Calculated properties

formula, symmetry, system, method, remark, surface energy per unit area [J m⁻²]
rock-salt ScSb(100) surface, "Fm-3m, #225", -, r2SCAN, -, 0.59
magnesium gallium fluoride (MgGaF5), "P1, #1", (11-1) slab, r2SCAN, -, 0.62
monoclinic Y4Al2O9(001) surface, -, -, r2SCAN, -, 1.40
YSn2 intermetallic, "Cmcm, #63", (151) slab, r2SCAN, perhaps lowered by a distortion, 0.87
thallium indium gallium telluride (TlIn2GaTe4), "I222, #23", (001) slab, r²SCAN+rVV10, -, 0.31
lead sulfide (PbS2), "R-3m, #166", (0001) slab, r²SCAN+rVV10, -, 0.16
molybdenum aluminum silicide (MoAlSi), "P3212, #153", (11-22) slab, r2SCAN, -, 2.34
orthorhombic ZnGeN2, Pna21, (210) surface, r2SCAN, may be polar, 1.97
ordered In0.75Ga0.25P(211) surface, "P-43m, #215", -, r²SCAN+rVV10, -, 0.62
CoBe2 intermetallic, "Fd-3m, #227", (110) slab, r2SCAN, -, 2.58
Sr2AgIn3 intermetallic, "Cm, #8", (11-2) slab, r2SCAN, perhaps lowered by a distortion, 0.67
Na3Sr3GaP4, P63mc, (0001) surface, r²SCAN+rVV10, -, 0.84
SrCaAl2Si2N6, P1, (001) surface, r²SCAN+rVV10, -, 1.71
YCo3Ni2 intermetallic, "P6/mmm, #191", (11-20) slab, r2SCAN, -, 2.01
La9Co2Pb3 intermetallic, "P-3m1, #164", "(01-11) slab, no spin", r2SCAN, -, 0.71
MnAl3 intermetallic, "I4/mmm, #139", (111) slab, r2SCAN, -, 1.12
Ni5ZnAl2 intermetallic, "Cmmm, #65", "(010) slab, no spin", r2SCAN, -, 2.31
lanthanum titanium oxide (La3TiO), "Pm-3m, #221", (211) slab, PBEsol, -, 1.11
Mn3Pt5 intermetallic, "Cmmm, #65", (221) slab, r2SCAN, -, 1.78
ordered Mg0.5Cd0.25Zn0.25S(103) surface, "I-42m, #121", -, r2SCAN, -, 0.74
Zr2NiAl3 intermetallic, "R-3m, #166", (01-15) slab, r2SCAN, -, 2.02
NbMo6 intermetallic, "R-3m, #166", (21-37) slab, r2SCAN, -, 3.07
Zn2Ge2AsP3, C2, (30-1) surface, r2SCAN, -, 0.87
hafnium ruthenium germanide (HfRuGe), "P-62m, #189", (10-11) slab, r2SCAN, -, 2.16